PET-OMAD-S+D3(BJ) (machine-learned potential) predicts that Al5PAs4 (space group I-4m2) (remark: without LO-TO splitting) has a highest-frequency Γ mode without LO–TO splitting of 442 cm⁻¹.